When a Bi substitutional on Sn in rutile SnO2 (charge 0, spin 1/2, about D2h symmetry, nucleus: Sn with 6 O at 2.04 to 2.08 Å, 3.78 Å from the atom with the most spin, mean of 4 alike) is calculated with HSE06 (remark: the isotropic part lacks core polarization), the isotropic component of the tin-119 hyperfine tensor is -160 MHz and the anisotropic ¹¹⁹Sn hyperfine coupling constant b (A∥ = a + 2b) is -3.19 MHz.